Computed values

| Crystal | Space group | Theory | Result |
|---|---|---|---|
| In₃Al₂N₃P₂ | R3m, #160 | PET-OMat-S (machine-learned potential) | elastic constant C44 29.27 GPa; Poisson's ratio (Hill average) 0.330; Vickers hardness (empirical estimate) 5.470 GPa; longitudinal speed of sound in a polycrystal 5.467 km/s; transverse speed of sound in a polycrystal 2.756 km/s; elastic Debye temperature 354.4 K |
| HfCuZn₂ | F-43m, #216 | HSE | elastic constant C44 65.85 GPa; Poisson's ratio (Hill average) 0.331; longitudinal speed of sound in a polycrystal 4.169 km/s; transverse speed of sound in a polycrystal 2.096 km/s; elastic Debye temperature 281.5 K |